DFT results

r2SCAN gives Ag1 Ga5 S4 Se4 (P-42m) a centre wavenumber of the strongest Raman band of 237 cm^-1, an area percentage of the strongest Raman peak of 45, a Raman scattering efficiency of the most intense mode of 2500 ×10⁻⁹ per cm per sr, a Raman scattering efficiency integrated over the whole spectrum of 5500 ×10⁻⁹ per cm per sr and a ⟨ε∞⟩ of 6.28.

r2SCAN predicts that La1 O6 Y3 (Ia-3) has a centre wavenumber of the strongest Raman band of 360 cm^-1, an area percentage of the strongest Raman peak of 64, a Raman scattering efficiency of the most intense mode of 170 ×10⁻⁹ per cm per sr, a Raman scattering efficiency integrated over the whole spectrum of 270 ×10⁻⁹ per cm per sr and a ⟨ε∞⟩ of 3.83.